First-principles data

- ScInN2 (P4/mmm), (110) surface, 9.2 Å film: r²SCAN+D3(BJ)-ATM VBM depth below vacuum 3.86 eV
- SnSiGe2 (R3m), (11-20) surface, 8.4 Å film, hydrogen-capped: PBE VBM depth below vacuum 4.58 eV
- FeCSe3 (R-3c), Sb on the C site (Sb_C), substituted fraction x = 1/6: PBEsol cell length a 5.812 Å, c lattice constant 17.26 Å, average distance from the dopant site to its 3 nearest neighbors 2.577 Å, relative change in mean atomic volume 5.021 %
- Mg (Fm-3m): PBEsol density of states within about 0.2 eV of the Fermi energy 0.470 states/eV per atom, Fermi velocity averaged over the Fermi surface 11.44 10⁵ m/s